DFT results

1. c-boron nitride, Si at the B position, charge 0, spin 1/2, about C3v symmetry, nucleus: B with 4 N at 1.54 to 1.57 Å, 2.61 Å from the atom with the most spin, mean of 6 alike: DD-PBE0 on HSE06 geometries (remark: this charge is never the stable one; the cell is far too small for this state) ¹¹B Fermi contact term A_iso -0.15 MHz, b(¹¹B) (A∥ = a + 2b) 0.61 MHz, ¹¹B quadrupolar coupling constant C_Q 0.50 MHz, Voronoi atomic spin population ρ 0.010 electrons